Computed values

the reaction CNH2* → CNH* + H* on Ni-terminated δ-Ni2Si(100) (axes b < a < c) by RPBE//rev-vdW-DF2 -> barrier height from the adsorbed reactant to the transition state 0.95 eV
amorphous In-Ga-Zn-O (In:Ga:Zn = 1:3:2), nearest metal to an H on metal at interstitial H (charge -1) by r2SCAN (remark: such values missed their lab check, which had only other elements; a learned potential made the glass; some sites include a lasting rearrangement of the glass; most sites probably have a lower form) -> mean abs(C_Q) of ¹¹⁵In over 4 sites where the atom is In 257 MHz, minimum magnitude of the ¹¹⁵In quadrupolar coupling constant C_Q over 4 In sites 79 MHz, highest absolute value of C_Q(¹¹⁵In) across 4 sites occupied by indium 380 MHz, 1σ variation over 4 In sites in the unsigned ¹¹⁵In NMR quadrupolar coupling C_Q 130 MHz
F-terminated β-Ga<sub>2</sub>O<sub>3</sub>(010) (11.6 F/nm²), ligand transfer F* + Hhfac → hfac* + HF, which hands hfac to a top Ga atom (originally bonded to 3 F and 2 O), 1.37 nm² cell by r²SCAN+rVV10 (remark: the surface is metastable, as it has a lower form) -> d(O–Ga) of the new bond in the product 1.92 angstrom
gaseous Ru(OH)2F4 by ωB97M-V//ωB97X-D3(BJ) (remark: the singlet is spin-contaminated, so the true gap may be twice this; spin-contaminated) -> S–T gap (E<sub>singlet</sub> − E<sub>triplet</sub>) 25.3 kJ/mol
bare Mo(110) against amorphous Si<sub>3</sub>N<sub>4</sub> having 4.3 NH<sub>2</sub> and 4.3 NH sites per nm², initial uptake of tetrakis(dimethylamido)molybdenum after the inhibitor aniline (100 Pa; a layer with a one-molecule gap in each cell wherever it stays), precursor at 10 Pa by transition-state theory on optB88-vdW//r²SCAN+rVV10 (no better than guessing on published processes) (remark: r2SCAN+rVV10 missed its lab check on sticking probabilities; first steps on ideal surfaces, not a film's selectivity; one patch of a glass that a learned potential made; the reference surface relaxed to a lower form; the slab has a lower form; this approach missed its lab check on selectivity; uptake on Mo(110) may be too high) -> orders of magnitude by which uptake on Mo(110) is faster than on Si<sub>3</sub>N<sub>4</sub> at 150 °C 3.3, orders of magnitude by which uptake on Mo(110) is faster than on Si<sub>3</sub>N<sub>4</sub> at 250 °C 2.4, orders of magnitude by which uptake on Mo(110) is faster than on Si<sub>3</sub>N<sub>4</sub> at 350 °C 1.6
InGaZnO<sub>4</sub> (space group P2/m, #10), substitutional Re on the Ga site (ReGa), Ga and Zn ordered in rows, charge +3, spin 1/2, about Cs symmetry, nucleus: O with 1 Re at 1.81 Å and 2 Zn at 2.11 to 2.12 Å, 1.81 Å from the atom with the most spin by r²SCAN on HSE06 geometries -> ¹⁷O C<sub>Q</sub> 6.07 MHz, spin-up minus spin-down electron count in the atom's Voronoi cell 0.117 electrons
amorphous Ga-Zn oxide (Ga:Zn = 1:2), Zn atom (neighbours O at 2.00, 2.00, 2.02 and 2.36 Å; nearest metal Zn at 2.73 Å; 2.25 Å from the defect) with the most spin in its sphere at an O vacancy (charge +1; the missing O was bonded to 4 Zn; nearest metals Zn at 1.8 Å, Zn at 2.2 Å, Zn at 2.2 Å, Zn at 2.5 Å and Zn at 3.3 Å) by LAK on r²SCAN geometries (remark: a learned potential made the glass; it may ionize in a larger cell; this form is never the stable one in HSE06) -> local s spin magnetization inside the PAW sphere 0.044 electrons, p component of the local spin magnetization in the PAW sphere 0.025 electrons, d component of the site-projected spin magnetisation (PAW sphere) 0.011 electrons
β-Si<sub>3</sub>N<sub>4</sub>(0001) surface terminated with 6.0 OH nm⁻² and 6.0 NH nm⁻², reaction O-H* + Mo(cht)(CO)3 → O-Mo(CO)3(cht·H)* (Mo(cht)(CO)3 = tricarbonyl(cycloheptatriene)molybdenum), 1.50 nm² cell by rev-vdW-DF2//r²SCAN+rVV10 (remark: not checked against measurements; the slab has a lower form) -> reaction energy to the adsorbed products, relative to the separated reactants -0.35 eV
gas-phase dissociative electron attachment e⁻ + SiH2(OSiMe3) → SiH2 + OSiMe3⁻ by PBE0-D3(BJ)//ωB97X-D3(BJ) (remark: not checked against measurements) -> thermochemical reaction threshold ΔE(0 K) 1.80 eV
amorphous SiO2 with 4.1 OH per nm², MoO2Cl2 adsorbed on a full inhibitor layer of methanesulfonic acid (bound by MeSO3H + OH* → CH3SO3* + H2O; 3.4 per nm²), less one molecule per cell,, 1.45 nm² cell by ωB97M-V//r²SCAN+rVV10 (remark: not checked against measurements; one patch of a glass that a learned potential made; the slab has a lower form) -> E<sub>ads</sub> of the molecule (negative = bound) -0.74 eV
fragmentation of cyclo[CH(SiCl<sub>3</sub>)CHCHCHCH] into cyclopentadienyl and SiCl<sub>3</sub> (all species adsorbed) on the Si-terminated (10-11) plane of MoSi<sub>2</sub> in its hexagonal phase by RPBE//rev-vdW-DF2 (remark: not checked against measurements) -> energy of reaction with all species adsorbed separately 0.46 eV
12.5 cat.% Gd + 6.25 cat.% Ge co-doped tetragonal HfO<sub>2</sub> (P42/nmc) with compensating O vacancies on 3.12% of O sites, stress-free, one quasi-random Hf26Gd4Ge2O62 cell by r²SCAN+rVV10 (remark: the tetragonal cell is distorted, and is tetragonal only on average) -> average Born effective charge of Gd 4.01 e, average Born effective charge of Hf 5.20 e, average Born effective charge of Ge 3.85 e, average Born effective charge of O -2.56 e